First-principles data

With PBEsol+D3(BJ), we obtain for beryllium sulfide in #164 (-2% biaxial strain in the (0001) plane) an energy difference ΔE with respect to the unstrained lattice of 8.687 meV atom⁻¹ and an average in-plane stress (tensile positive) of -4.872 GPa.

With DFT-r2SCAN, we obtain for HfMoS3Te in #156 (-0.8% biaxial strain in the (0001) plane) a calculated E_g of 0.00 eV.